Computed values

Within r²SCAN, CaMg2MnS4 (I4/mmm, no. 139) (temp. 300 K) is found to have a phonon frequency below which 50% of the heat is carried for a grain size of 100 nm of 138 cm^-1 and a phonon frequency below which 90% of the heat is carried for a grain size of 100 nm of 264 cm^-1.
Within r²SCAN, Ca2InO6Ru (P21/c, no. 14) (temp. 600 K) is found to have a phonon frequency below which 50% of the heat is carried for a grain size of 100 nm of 79 cm^-1 and a phonon frequency below which 90% of the heat is carried for a grain size of 100 nm of 246 cm^-1.
Hole transport in potassium cyanamide (K2CN2) (C2/m, no. 12) was studied in HSE06 + SOC, where its thermoelectric power (TEP) at 300 K with doping of 1e+18 per cubic centimetre equals 746 μV/K, its thermoelectric power (TEP) at 300 K with doping of 1e+19 per cubic centimetre equals 548 μV/K, its thermoelectric power (TEP) at 300 K with doping of 1e+20 per cubic centimetre equals 351 μV/K and its thermoelectric power (TEP) at 300 K with doping of 1e+21 per cubic centimetre equals 160 μV/K.
Within r2SCAN+U, CrGeVO6 (P42nm) (at 300 K) is found to have a median mean free path of heat-carrying phonons of 24 nm, a median velocity of the phonons responsible for heat conduction of 4.3 km s⁻¹ and a median relaxation time of heat-carrying phonons of 4.6 ps.